Simulation summary

HSE06+D3 predicts that KYCdSe3 (space group Cmcm) has a heat of formation of -1.55 eV per atom.
an estimate of Ce³⁺'s light (r2SCAN+U ΔSCF and a learned potential's force constants) predicts that BaCaMg2P2F2 (space group P4/nmm) has an estimated Stokes shift for trivalent cerium of 0.28 eV and an est. emission FWHM per band (Ce³⁺ doublet, 300 K) of 209 meV.
the study of adsorption in HSE06 (starting from r2SCAN's structures) gives the (10$\bar{1}$0) surface of hafnium indium nitride (Hf$_{6}$In$_{2}$N) (space group P$\bar{3}$m1) an adsorption energy E$_{ads}$ of H at the HSE06 level of -1.09 eV, an adsorption energy E$_{ads}$ of N at the HSE06 level of -3.00 eV and a difference in adsorption energies (H minus N) at the HSE06 level of 1.91 eV.
DFT (r2SCAN) predicts that wurtzite-stannite ZnCu$_{2}$SiSe$_{4}$ has a ρ of 5.27 g/cm^3, a decomposition energy ΔE$_{d}$ (compound minus competing phases) of 4 meV/atom and an E$_{coh}$ per atom of 3.49 eV per atom. Experiment gives ZnCu2SiSe4 (Pmn21) a density of 5.22 g/cm³ (orthorhombic, experimental density).